Simulation summary

C₂GeTa(101̄0) slab [P6₃mc], 11.3 Å slab; r2SCAN+rVV10 (remark: doubtful: it includes the strain energy of another functional's geometry); surface energy 1.91 J/m2